{"formula": "CsNb18C9O6", "sg": "P-31m", "xc": "r2SCAN", "magnetization M [μB/atom]": 0.00}